DFT results

N12 run on Pd3YBa2Sb4 (C222), lead-for-antimony substitution (site 2 of 3), 1 in 12 (remark: doubtful: it includes the strain energy of another functional's geometry) finished: substitutional energy = 0.74 eV
TM run on KAs2 (C2/m) finished: calculated VBM–CBM gap = 0.56 eV
HSE06+D3(BJ) run on SbSeCl (P21/m), sheet, 1 layer finished: electron affinity χ = 4.75 eV
rVV10 run on ReW2S4Se2 (Cm), two-dimensional structure, 1 layer finished: E_f = -0.48 eV per atom
DFT (LDA) run on Al7PAs6 (R3m), neutral Al-on-As antisite (site 5 of 6), 42-atom cell (remark: doubtful) finished: total magnetization of the cell = 0.116 μ_B, highest spin moment of any atom = 0.038 μ_B
hybrid DFT (HSE06) run on Fe2S3N (Pm) finished: mean atomic volume = 12.1 Å^3/atom
vdW-DF-cx run on Co (Fm-3m), Hf substituting for Co, 1 in 27 finished: N(E) within ~0.4 eV of E_F = 1.201 states/eV per atom, DOS spin polarization near E_F = -63.88 %, total magnetization of the cell = 39.83 μ_B, highest spin moment of any atom = 1.668 μ_B
DFT (r2SCAN) run on La2RuN3 (Immm), O substituting for N (next to 2 Ru), 1 in 15 finished: N(E) within ~0.4 eV of E_F = 0.612 states/eV per atom
rev-vdW-DF2 run on Ge6TeSe5 (Cm) (remark: doubtful) finished: electron effective mass m* = 0.27 m_0
HSE03 run on (100)-oriented CuAuCaGe2 surface (I-4m2), 4.2 Å film finished: WF = 3.68 eV
DFT (r2SCAN) run on Zn3Hf3N (Fd-3m), indium-for-hafnium substitution, 1 in 12 finished: substitutional energy = 2.35 eV
DFT (r2SCAN) run on GaZnIrTi (F-43m), cadmium-for-gallium substitution, 1 in 8 finished: lattice parameter along the a axis = 6.148 Å, average distance from the dopant site to its 8 nearest neighbors = 2.722 Å, relative change in mean atomic volume = 1.246 %
PBEsol+DMFT run on (100)-oriented MoTa2 surface (C2/m), 4.0 Å film finished: max. long-lived d moment (PM state) = 0.161 μ_B, largest instantaneous d-shell magnetic moment = 1.780 μ_B, ratio of the quasiparticle effective mass to the band mass = 1.046
r2SCAN+SOC run on Ba2Pt2In (C2/c) (remark: doubtful: it includes the strain energy of another functional's geometry) finished: E_f = -0.81 eV per atom
DFT (PBEsol) run on Cu2La2P3 (P-1), neutral copper-site vacancy (5-fold site), 28-atom cell, from the pure elements finished: E_form = 1.38 eV
DFT (LDA) run on SrGeSe3 (C2/m), neutral germanium-on-strontium antisite defect, 30-atom cell, from the pure elements (remark: doubtful: it includes the strain energy of another functional's geometry) finished: E_form = 4.39 eV